DFT results

[r2SCAN] Mn3FePt4 [P4/mmm] (remark: not the ground state): elastic stiffness c13 = 151.4 GPa, elastic stiffness c33 = 260.8 GPa, elastic stiffness c44 = 101.3 GPa, max. atomic spin moment m_s = 4.158 μ_B, Poisson's ratio (Voigt–Reuss–Hill average) = 0.310, aggregate compressional wave velocity V_P = 4.539 km/s
[SevenNet-l3i5 (machine-learned potential)] Au2AlBSe4 [I-4]: ΔH_f = -0.2 eV/atom
[rVV10] Nb2Pt2Se5Te3 [P3m1]: density of states within about 0.4 eV of the Fermi energy = 0.504 states/eV per atom, Voigt–Reuss–Hill shear modulus = 22.69 GPa, Young's modulus (Voigt–Reuss–Hill average) = 57.40 GPa, elastic stiffness c11 = 114.5 GPa, elastic stiffness c12 = 33.65 GPa, elastic stiffness c13 = 26.14 GPa
[PBEsol] CaMgO4 [P-1], P-1 ordered phase, 58% dissimilar pairs: cell volume per atom = 11 Å³/atom
[PBEsol] C15 yttrium dialuminide (remark: without LO-TO splitting): highest optical phonon frequency at Γ = 397 1/cm
[SCAN+rVV10] Mg2Sc2Pt3 [R-3m], ε_biax = +3% in the (0001) plane: density of states within about 0.2 eV of the Fermi energy = 0.539 states/eV per atom, E_strained − E_unstrained = 20.82 meV/atom, direction-averaged in-plane stress σ_ip (positive for tension) = 6.286 GPa
[HSE06] Ti3NbC2N2 [R3m] (remark: doubtful: it includes the strain energy of another functional's geometry): ΔH_f = -1.3 eV/atom
[PET-OMat-S (machine-learned potential)] CrMn2Cu [Fm-3m] (remark: without LO-TO splitting): highest optical phonon frequency at Γ = 237 1/cm
[r²SCAN+D3(BJ)] HfSe3 [P21/m], -3% biaxial strain in the (001) plane, other dimensions held: density of states within about 0.2 eV of the Fermi energy = 0.090 states/eV per atom, E_strained − E_unstrained = 20.72 meV/atom, direction-averaged in-plane stress σ_ip (positive for tension) = -4.928 GPa
[r2SCAN] Co3CuAl2 [P3m1], pressurized to 3 GPa: density of states within about 0.2 eV of the Fermi energy = 0.478 states/eV per atom, degree of spin polarisation around E_F = -28.87 %, max. atomic spin moment m_s = 1.719 μ_B
[PBEsol] MnFe2Pt2Pd5 [P4mm]: density of states within about 0.2 eV of the Fermi energy = 1.018 states/eV per atom, degree of spin polarisation around E_F = -26.20 %, max. atomic spin moment m_s = 3.601 μ_B
[MS-B86bl] MgScAl6 [P4/mmm], ε_biax = -1% in the (001) plane: density of states within about 0.2 eV of the Fermi energy = 0.375 states/eV per atom, E_strained − E_unstrained = 1.990 meV/atom, direction-averaged in-plane stress σ_ip (positive for tension) = -1.837 GPa